DFT results

We ran HSE06 hybrid DFT on KLaReTcO6 (P-6m2) and found that its calculated min. direct gap is 1.68 eV, its density is 7.26 g/cc and its energy above the lowest-energy combination of other phases is 161 meV atom⁻¹.